Within r2SCAN on HSE06 geometries, a Co substitutional on Hf (Co$_\text{Hf}$) in ordered Hf$_{0.5}$Zr$_{0.5}$O$_{2}$ (Pc, no. 7) (polar orthorhombic phase, Hf and Zr in alternate (001) planes, charge 0, spin 5/2, about C1 symmetry, nucleus: Co with 6 O at 1.96 to 2.09 Å, part of the defect and with the most spin) (remark: a lower, rearranged state exists) is found to have a net spin on the atom (in its Voronoi cell) of 3.126 electrons.
Ag on Si's site in diamond cubic Si (Fd-3m) (charge +1, spin 1, about Cs symmetry, nucleus: Si with 3 Si at 2.33 to 2.35 Å and 1 Ag at 2.49 Å, with the most spin) was studied in DD-PBE0 on HSE06 geometries (remark: the ground state is unsure), where its net spin on the atom (in its Voronoi cell) equals 0.287 electrons.
Within HSE, a Be substitutional on Ga adjacent to a Si substitutional on Ga (Be$_\text{Ga}$–Si$_\text{Ga}$) in beta-Ga$_{2}$O$_{3}$ (charge +1, spin 1/2, on the Ga site with 4 O at a mean 1.84 Å and the Ga site with 4 O at a mean 1.84 Å, about Cs symmetry, nucleus: Si with 4 O at 1.64 to 1.65 Å, part of the defect, 3.22 Å from the atom with the most spin) is found to have a net spin on the atom (in its Voronoi cell) of -0.001 electrons.
A Zr substitutional on Hf adjacent to a Zr substitutional on Hf (Zr$_\text{Hf}$–Zr$_\text{Hf}$) in HfO$_{2}$ (Pca2$_{1}$, no. 29) (charge -1, spin 1/2, about C1 symmetry, nucleus: Zr with 7 O at 2.08 to 2.40 Å, part of the defect, 3.23 Å from the atom with the most spin) was studied in r2SCAN on HSE06 geometries (remark: the electron may be partly the host's own), where its net spin on the atom (in its Voronoi cell) equals 0.280 electrons.
Within PBEsol on HSE06 geometries, a Mo substitutional on Si (Mo$_\text{Si}$) in 4H-SiC (4H polytype, charge 0, spin 1, on the quasi-cubic site of Si, about C3v symmetry, nucleus: Mo with 4 C at 2.02 to 2.07 Å, part of the defect and with the most spin) is found to have a net spin on the atom (in its Voronoi cell) of 1.399 electrons.
W on Ge's site in rutile GeO2 (P42/mnm) (charge +1, spin 1/2, about D2h symmetry, nucleus: W with 6 O at 1.92 to 1.94 Å, part of the defect and with the most spin) was studied in r2SCAN on HSE06 geometries, where its net spin on the atom (in its Voronoi cell) equals 0.733 electrons.
Within r2SCAN on HSE06 geometries, a La substitutional on Hf adjacent to a La substitutional on Hf (La$_\text{Hf}$–La$_\text{Hf}$) in HfSiO$_{4}$ (I4$_{1}$/amd, no. 141) (charge -1, spin 1/2, about C2h symmetry, nucleus: O with 1 Si at 1.60 Å, 1 Hf at 2.09 Å and 1 La at 2.50 Å, 2.47 Å from the atom with the most spin, mean of 2 alike) is found to have a net spin on the atom (in its Voronoi cell) of 0.106 electrons.
Within r2SCAN on HSE06 geometries, a N substitutional on O adjacent to a Zr substitutional on La (N$_\text{O}$–Zr$_\text{La}$) in hexagonal La$_{2}$O$_{3}$ (charge +1, spin 1/2, on the O site with 6 La at a mean 2.73 Å, about C1 symmetry, nucleus: La with 7 O at 2.35 to 2.79 Å, 4.85 Å from the atom with the most spin) (remark: this charge is never the stable one) is found to have a net spin on the atom (in its Voronoi cell) of 0.002 electrons.
A Mg substitutional on Si adjacent to a Ti substitutional on Si (Mg$_\text{Si}$–Ti$_\text{Si}$) in β-Si$_{3}$N$_{4}$ (P6$_{3}$/m, no. 176) (charge -1, spin 1/2, about C1 symmetry, nucleus: Ti with 4 N at 1.77 to 1.91 Å, part of the defect, 4.59 Å from the atom with the most spin) was studied in HSE, where its net spin on the atom (in its Voronoi cell) equals -0.001 electrons and its net d spin on the atom (in its PAW sphere) equals -0.001 electrons.
Within DD-PBE0 on HSE06 geometries, Cr on Al's site in alpha-Al2O3 (R-3c) (charge +2, spin 1/2, about C1 symmetry, nucleus: Al with 6 O at 1.82 to 2.05 Å, 2.84 Å from the atom with the most spin) is found to have a net spin on the atom (in its Voronoi cell) of 0.004 electrons.
A Li substitutional on Zn adjacent to a F interstitial defect (Li$_\text{Zn}$–F$_\text{i}$) in InGaZnO$_{4}$ (P2/m, no. 10) (Ga and Zn ordered in rows, charge +1, spin 3/2, about C1 symmetry, nucleus: F with 1 Li at 1.87 Å, 1 Ga at 1.92 Å and 1 Zn at 1.99 Å, part of the defect, 2.32 Å from the atom with the most spin) was studied in PBEsol on HSE06 geometries, where its net spin on the atom (in its Voronoi cell) equals 0.061 electrons.
B on Ge's site next to interstitial F in zinc-blende SiGe (F-43m) (an ordered alloy, charge -1, spin 1/2, about Cs symmetry, nucleus: Si with 4 Ge at 2.39 to 2.40 Å, 5.51 Å from the atom with the most spin) was studied in r2SCAN on HSE06 geometries (remark: this charge is never the stable one; probably depends on the cell's size), where its net spin on the atom (in its Voronoi cell) equals 0.035 electrons.
A Cu substitutional on Zn adjacent to a Si substitutional on Zn (Cu$_\text{Zn}$–Si$_\text{Zn}$) in ZnO (charge +2, spin 1/2, about C1 symmetry, nucleus: Si with 4 O at 1.64 to 1.67 Å, part of the defect, 3.54 Å from the atom with the most spin) was studied in HSE, where its net spin on the atom (in its Voronoi cell) equals 0.000 electrons.
Sb on a lattice site adjacent to a monovacancy (Sb$_\text{Ge}$–V$_\text{Ge}$) in Ge (at the measured lattice, charge -2, spin 1/2, about Cs symmetry, nucleus: Ge with 4 Ge at 2.45 to 2.46 Å, 4.3 Å from the atom with the most spin, mean of 2 alike) was studied in DD-PBE0 on HSE06 geometries (remark: probably depends on the cell's size), where its net spin on the atom (in its Voronoi cell) equals 0.016 electrons.
A Cd substitutional on Ga adjacent to a P-site vacancy (Cd$_\text{Ga}$–V$_\text{P}$) in GaP (charge +1, spin 1/2, about Cs symmetry, nucleus: Ga with 4 P at 2.36 to 2.39 Å, 3.68 Å from the atom with the most spin, mean of 2 alike, the lower in isotropic coupling's size of 2 such) was studied in DD-PBE0 on HSE06 geometries (remark: this charge is never the stable one), where its net spin on the atom (in its Voronoi cell) equals 0.007 electrons.
A Te substitutional on O (Te$_\text{O}$) in monoclinic ZrO$_{2}$ (P2$_{1}$/c, no. 14) (charge -1, spin 1/2, on the O site with 3 Zr at a mean 2.09 Å, about C1 symmetry, nucleus: Zr with 7 O at 2.04 to 2.30 Å, 3.07 Å from the atom with the most spin) was studied in DD-PBE0 on HSE06 geometries, where its net spin on the atom (in its Voronoi cell) equals 0.174 electrons.